{"compound": "RbLi2YCl6", "space_group": "R-3", "system": "neutral Cl interstitial, 40-atom cell", "method": "optPBE-vdW", "calculated largest Eg near the Fermi energy [eV]": 4.036, "calculated gap between the highest occupied and lowest unoccupied levels [eV]": 0.824}